1. the aqueous cleavage of the Si-Br bond of SiH(SiH3)2-Br (a cluster model of silicon after a halogen's etch) by water (helped by HF), 3 further explicit waters, etchant at 1 mol/L, an alternative to the lowest path found, direct path with no adduct: ωB97M-V/SMD//B3LYP-D4 (remark: this method missed its lab check) Gibbs energy barrier at 25 °C (largest rise from the reactants or any minimum reached first) 50.0 kJ/mol
2. amorphous gallium zinc oxide with an atomic Ga:Zn ratio of 1:5, O atom (neighbours Ga at 1.86 Å (which has 3 O), Zn at 1.98 Å (4 O), Zn at 2.14 Å (4 O), Zn at 2.22 Å (4 O); 2.78 Å from the defect) at an O vacancy (charge +1; the missing O was bonded to 1 Ga and 2 Zn; nearest metals Ga at 1.7 Å, Zn at 1.9 Å, Zn at 2.3 Å, Zn at 3.3 Å and Zn at 3.6 Å): LAK on r2SCAN geometries (remark: not checked against measurements; a learned potential made the glass; the structure isn't a minimum in HSE06; this form is never the stable one in HSE06) isotropic ¹⁷O hyperfine coupling -36.8 MHz, principal ¹⁷O hyperfine value (smallest in size) -25.1 MHz, principal ¹⁷O hyperfine value (middle in size) -25.3 MHz, principal ¹⁷O hyperfine value (largest in size) -60.1 MHz
3. tungsten silicide (space group I4/mmm), point defect Cu(Si): DFT-r2SCAN (remark: not checked against measurements) formation energy relative to that of Cu's most stable site (extreme W-rich limit, where a native defect costs no energy) 0.00 eV, formation energy relative to that of Cu's most stable site (extreme Si-rich limit, where a native defect costs no energy) 2.37 eV, formation energy relative to that of Cu's most stable site (chemical potentials midway between their two extremes) 0.00 eV
4. gas-phase dissociative ionization e⁻ + SnH2Me → SnH2⁺ (as loosely held pieces) + CH3 + 2 e⁻: ωB97M-V//ωB97X-D3(BJ) (remark: not checked against measurements) thermochemical threshold energy at 0 K 9.45 eV
5. gaseous InF2(NMe2): r2SCAN+rVV10 dimerisation energy (per dimer, negative if bound) -2.72 eV
6. InN(0001)-(2×2):H with N adatoms, reaction H(g) + H* → H2(g) (abstraction by a radical) at a surface N adatom, 1.30 nm² supercell: transition-state theory on HSE06-D3(BJ)//r2SCAN+rVV10 (remark: r2SCAN+rVV10 missed its lab check on barriers) log10 of the rate of crossing the barrier in s⁻¹ (from the gas at 1 Torr, per free site, 400 °C) 3.1, log10 of the rate of crossing the barrier in s⁻¹ (from the gas at 1 Torr, per free site, 550 °C) 3.6, log10 of the rate of crossing the barrier in s⁻¹ (from the gas at 1 Torr, per free site, 700 °C) 3.9
7. t-phase (P42/nmc) Hf0.5Zr0.5O2 with Gd and Sc dopants on 6.25% and 6.25% of the cation sites and compensating vacancies on 3.12% of the O sublattice, σ = 0, single SQS configuration, Hf14Zr14Gd2Sc2O62: DFT (LDA) (remark: not checked against measurements) shortest edge of the pseudocubic cell 5.040 Å, middle edge of the pseudocubic cell 5.041 Å, longest edge of the pseudocubic cell 5.083 Å
8. hydroxylated α-Al2O3(0001) termination with 15.3 μ-OH/nm², intact adsorbed PF5, adsorbed at a surface density of 0.73 × 10¹⁴ per cm²: r2SCAN on r2SCAN+rVV10 geometries (remark: at best metastable, as a reacted form is lower; a bond of the surface opens) shift of the vacuum level by the adsorbate (relative to the adsorbate-free surface) 1.26 eV
9. the gas-phase dissociation 1-C4H8⁺ → CH3CHCHCH2 + H⁺, parent molecule: 1-butene: ωB97M-V//ωB97X-D3(BJ) (remark: not checked against measurements) dissociation energy at 0 K 7.69 eV
10. a-HfO2 with a surface OH coverage of 6.7 per nm², reaction MoO2Cl2 → MoO2Cl* + Cl*, 1.19 nm² slab cell, gas phase at 10 Pa: transition-state theory on ωB97M-V//r2SCAN+rVV10 (remark: r2SCAN+rVV10 missed its lab check on sticking probabilities; a higher saddle may lie on the way; one patch of a glass that a learned potential made; other bonds change too; the saddle may be that of another motion) log10 of the rate constant of the reaction from the adsorbed state in s⁻¹ (250 °C) 11.0
11. gaseous Co(CO)4, name: tetracarbonylcobalt: ωB97M-V//ωB97X-D3(BJ) Co 3d share of the orbital emptied by vertical ionization 64 %, C 2p share of the orbital emptied by vertical ionization 18 %, O 2p share of the orbital emptied by vertical ionization 12 %, root-mean-square radius of the orbital emptied by vertical ionization 1.4 Å
12. gas-phase reaction RuBr(CO)2⁻ → Ru(CO)2 + Br⁻: ωB97M-V//ωB97X-D3(BJ) (remark: not checked against measurements; unsure, as CCSD(T) disagrees) dissociation energy at 0 K 2.76 eV
13. hafnon (hafnium orthosilicate), point defect H(i), total spin moment of 0 μB in the +1 charge state and 1 μB in the 0 charge state: DFT-HSE06 (remark: one charge is never the lowest (negative U); such values missed their lab check) relaxation energy (charge +1, from the geometry of charge 0) 4.65 eV
14. gaseous Ru(NH3), name: ammineruthenium: PBE0-D3(BJ)//ωB97X-D3(BJ) (remark: not checked against measurements) anion vertical detachment energy (the anion is in loosely held pieces) 0.95 eV
15. amorphous Si3N4 with surface densities of 4.3 NH2 and 4.3 NH per nm², reaction Ru(dmbd)(CO)3 → RuC9H10O3(NH2)* (in which the surface's Si-N bond parts, with what it took from the surface in brackets; Ru(dmbd)(CO)3 = tricarbonyl(2,3-dimethylbutadiene)ruthenium) at a full inhibitor layer of acetic acid (bound by AcOH + NH2* → C2H3O2* + NH3; 4.3 per nm²), 1.16 nm² slab cell, gas phase at 10 Pa: transition-state theory on HSE06-D3(BJ)//r2SCAN+rVV10 (remark: not checked against measurements; its edge-sharing tetrahedra may be unusually reactive; one patch of a glass that a learned potential made; the slab has a lower form; with estimated vibrations) log10 of the net rate per site in s⁻¹, ignoring competing reactions (150 °C) -15.8, log10 of the net rate per site in s⁻¹, ignoring competing reactions (250 °C) -13.4, log10 of the net rate per site in s⁻¹, ignoring competing reactions (350 °C) -12.1
16. (110)-oriented silicon terminated with one hydrogen per topmost surface atom, reaction Si-H* + MoO2Cl2 → Si-(MoO2Cl2·H)*, surface cell area 1.25 nm²: HSE06-D3(BJ)//r2SCAN+rVV10 (remark: not checked against measurements) reaction energy (from the separated reactants to the adsorbed products) -0.73 eV
17. CH3CH2OH* on W(110): RPBE//rev-vdW-DF2 (remark: the same calculation in rev-vdW-DF2 missed its lab check) adsorption energy (negative if bound) -0.27 eV, formation energy (against CH4(g), H2O(g) and H2(g)) 1.66 eV
18. titanium disilicide (space group Cmcm): DFT-r2SCAN bulk density of states at the Fermi level 0.249 states/(eV atom)
19. gaseous SbHF, name: fluorohydridoantimony: ωB97M-V without VV10//ωB97X-D3(BJ) dipole moment 2.47 D
20. rhombohedral InGaZnO4 (R3m) with Tl substituting for 25% of the Ga (3.1×10²¹ dopants per cm³), crystal with separate Ga and Zn layers, neutral dopants in a periodic supercell, undoped r2SCAN lattice parameters, without SOC: TASK on r2SCAN geometries (remark: the same calculation in HSE06 missed its lab check) computed change in the band gap on doping (between the host-like band edges) -0.550 eV
21. CHC(a) → C2(a) + H(a) on the Ni(111) facet: rev-vdW-DF2 (remark: this method missed its lab check) activation barrier from the adsorbed reactant 1.30 eV
22. (101) surface of α-cristobalite SiO2 with a single-silanol density of 4.9 nm⁻², Si atom (in C3H9O3Si; bonded to O and 2 C, and to O of the surface) of the adsorbed product of the step O-SiMe3* + O3 → O-SiMe2(OOOMe)* (earlier: SiMe3(NMe2) binds at O-H and loses NMe2 as HNMe2), adsorbed at a surface density of 0.61 × 10¹⁴ per cm²: r2SCAN ΔSCF on r2SCAN+rVV10 geometries (remark: not checked against measurements; the product may have lower forms) core-level Si 2p3/2 binding-energy shift (relative to Si bonded to N and 3 C in gaseous SiMe3(NMe2)) 1.64 eV, initial-state part of the Si 2p3/2 shift (relative to Si bonded to N and 3 C in gaseous SiMe3(NMe2)) 2.02 eV, final-state (screening) part of the Si 2p3/2 shift (relative to Si bonded to N and 3 C in gaseous SiMe3(NMe2)) -0.38 eV
23. h-boron nitride, point defect V(N), at the measured lattice, charge 0, spin 1/2, about Cs symmetry, nucleus: N with 3 B at 1.44 to 1.48 Å, 2.81 Å from the atom with the most spin, mean of 2 alike: DFT-HSE06 principal ¹⁴N hyperfine value (smallest in size) -1.43 MHz, principal ¹⁴N hyperfine value (middle in size) -2.06 MHz, principal ¹⁴N hyperfine value (largest in size) -2.37 MHz, core-polarization part of the isotropic ¹⁴N hyperfine coupling 0.06 MHz
24. reaction Ru(PhEt)(chd)* → Ru(cyclo[C(CHCH3)CHCHCHCHCH])(chd)* + H* on Ru(0001) precovered with 5.0 H per nm², 1.59 nm² cell, PhEt: ethylbenzene, chd: 1,3-cyclohexadiene: optB88-vdW//rev-vdW-DF2 (remark: the same calculation in rev-vdW-DF2 missed its lab check on clean surfaces' barriers; the search may have missed a lower arrangement of the layer; any barrier to entering the layer is left out) energy of the transition state relative to the gas-phase reactant -1.39 eV